First-principles data

H-passivated Si(100)-2×1 surface made up of H–Si–Si–H dimers, band of the symmetric Si-Cl stretch of Cl bonded to Si (mixed with the motion of the slab's own bonds; Si-Si stretch of Si bonded to three Cl and Si; one mode per cell) at the reacting site after the step Si-H* + SiCl4 → Si-SiCl3* + HCl, 1.2 nm² per periodic cell; rev-vdW-DF2 (remark: not checked against measurements; the product may have lower forms; less sure, as it couples to atoms that were held); infrared intensity (per cell, field normal to the surface) 8.8 km/mol